Hf on La's site next to Zr on La's site in hexagonal La2O3 [P-3m1] (charge +1, spin 1/2, about Cs symmetry, nucleus: La with 7 O at 2.36 to 2.79 Å, 6.49 Å from the atom with the most spin, mean of 2 alike) was studied in PBEsol on HSE06 geometries (remark: this charge is never the stable one; the isotropic part lacks core polarization), where its A_iso(¹³⁹La) equals 15.4 MHz and its anisotropic ¹³⁹La hyperfine coupling constant b (A∥ = a + 2b) equals -0.27 MHz.